Computed values

| Formula | Symmetry | Case | Method | Remark | Result |
|---|---|---|---|---|---|
| Sr$_{2}$CaP$_{2}$O$_{8}$ | R-3m | - | MACE-MPA-0 (machine-learned potential) | - | G$_{H}$ 41.93 GPa; Young's modulus E in the Hill approximation 109.0 GPa; second-order elastic constant C$_{11}$ 145.4 GPa; second-order elastic constant C$_{12}$ 65.86 GPa; second-order elastic constant C$_{13}$ 50.84 GPa; second-order elastic constant C$_{33}$ 190.3 GPa |
| Ni$_{6}$InSn | P-6m2 | neutral C$_{\mathrm{i}}$ defect, relative to the pure elements, supercell of 24 atoms | mBEEF | doubtful: it includes the strain energy of another functional's geometry | formation energy 0.28 eV |
| YNi4GaAl2 | R-3m | (11-20) surface, 10.0 Å film | optPBE-vdW | - | mean density of states in a window of roughly ±0.2 eV centred on E$_{F}$ 0.581 states/eV per atom |
| HfTaGe (100) | I4/mmm | 7.7 Å thick film | r²SCAN+D3(BJ)-ATM | - | work function 4.26 eV |
| Ta$_{4}$MoVC$_{6}$ | C2/m | - | HSE06 hybrid DFT | - | theoretical E$_{gap}$ 0.00 eV |
| HfZr4C5 | I4/mmm | - | PET-OMat-S (machine-learned potential) | - | second-order elastic constant C$_{44}$ 147.0 GPa; ν$_{VRH}$ 0.212; polycrystalline longitudinal sound velocity 7.481 km/s; polycrystalline transverse sound velocity 4.522 km/s; θ$_{D}$ from the mean sound velocity 633.7 K |
| Cs4BeP2 | R-3m | (11-20) surface, 14.9 Å film | HSE06 hybrid DFT | - | theoretical E$_{gap}$ 1.03 eV |
| GaAl$_{4}$P$_{4}$As | Imm2 | - | r2SCAN meta-GGA | - | E$_{form}$ -0.68 eV atom⁻¹ |